Crystal & Symmetry & Functional & Remark & Electron effective mass [electron masses] \\
\hline
Rb$_2$PdH$_2$ & I4/mmm & r²SCAN & - & 0.36 \\
Ti$_4$Pt$_4$Pb$_3$Si & Amm2 & r²SCAN & doubtful & 1.26 \\
BeZn$_2$STe$_2$ & P6$_3$mc & TASK & - & 0.24 \\
Mg4Te3O & P-43m & OFR2 & - & 0.18 \\
Cd8SeTe7 & P-4m2 & GGA-PBEsol & - & 0.05 \\
Cs$_2$ZrBr$_3$Cl$_3$ & P1 & rMGGAC & doubtful & 2.60 \\
Sr$_2$AuO$_2$I & R$\bar{3}$m & r²SCAN & - & 0.61 \\
Cs$_5$F$_4$I & C2/m & r²SCAN & - & 0.47 \\
Ga$_2$AlP$_2$As & I$\bar{4}$m2 & TASK & doubtful & 0.22 \\
BeMg$_3$O$_4$ & I$\bar{4}$2m & MS-PBEl & - & 0.37 \\
Mg$_2$LaNbO$_6$ & I4/m & GGA-PBEsol & - & 0.33 \\
BiGaO$_2$S & P4mm & vdW-DF2 & - & 0.34 \\
In$_4$GaAl$_3$P$_8$ & P$\bar{4}$m2 & GGA-PBEsol & - & 0.16 \\
Ca$_4$SeTe$_3$ & Cmmm & GGA-PBEsol & doubtful & 0.34 \\
K$_2$CdO$_2$ & I4/mmm & r²SCAN & - & 0.74 \\
Pb$_3$CdSe$_2$Te$_2$ & R3m & GGA-PBEsol & - & 0.47 \\